Simulation summary

PBEsol gives hexagonal close-packed ruthenium (remark: not checked against measurements) an a-axis Drude plasma energy squared of 73.2 eV² and a ħ²ω_p² (Drude, E ∥ c) of 91.9 eV².

harmonic transition-state theory on r2SCAN+rVV10//rev-vdW-DF2 gives dissociation of adsorbed C₂H₄ into 2 adsorbed CH₂ on Ir(211) (remark: the same calculation in rev-vdW-DF2 missed its lab check on barriers) a log10 of the forward rate coefficient in s⁻¹ at 200 °C of 2.5, a log10 of the forward rate coefficient in s⁻¹ at 300 °C of 4.4, a log10 of the forward rate coefficient in s⁻¹ at 400 °C of 5.7, a log10 of the reverse rate constant in s⁻¹ at 300 °C, per site at unit coverages of 1.1 and a log10 of the reaction probability per gas-surface collision at 300 °C of 0.0.